DFT results

1. alpha-aluminum oxide (space group R-3c), Ga-for-Al substitution adjacent to an Al vacancy, charge 0, spin 3/2, about C1 symmetry, nucleus: O with 3 Al at 1.85 to 2.06 Å and 1 Ga at 2.05 Å, 2.34 Å from the atom with the most spin: DD-PBE0 on HSE06 geometries (remark: a state with opposed spins is lower; the ground state is unsure) isotropic ¹⁷O hyperfine coupling a -11.3 MHz, axial ¹⁷O hyperfine coupling b (A∥ = a + 2b) -7.42 MHz, quadrupole coupling eQVzz/h of ¹⁷O 3.31 MHz, net spin on the atom (in its Voronoi cell) 0.125 electrons